{"formula": "uncovered (111) face of copper", "case": "surface Cu atom (bonded to 9 Cu, and to O of the adsorbate; level with the adsorbate-free surface's top heavy atom; one of 6 alike) beside reacted HO2 (split into OH (on Cu) and O (on Cu)), adsorption density 1.14 nm⁻²", "xc": "r2SCAN on r2SCAN+rVV10 geometries", "remark": "other products may be lower", "Bader charge of Cu (ground state) [e]": 0.20, "Bader charge of Cu (with the core hole, counting its charge) [e]": 0.69, "range of the initial-state Cu 2p3/2 shifts over the like atoms (highest less lowest) [eV]": 0.38}